r2SCAN+rVV10 predicts that a MgO/CaO superlattice (rock salt, (110) orientation) (alternating layers 3 and 1 cation planes thick, mechanically free) (remark: not checked against measurements) has an energy relative to 0.75 rock-salt MgO + 0.25 rock-salt CaO of 209.3 meV per formula unit.
HSE06 on r2SCAN+rVV10 geometries predicts that rock-salt MgO with 4 Ca for Mg in 16 formula units (one quasi-random cell, stress-free) (remark: not checked against measurements) has an energy relative to 0.75 rock-salt MgO + 0.25 rock-salt CaO of 178.1 meV per formula unit.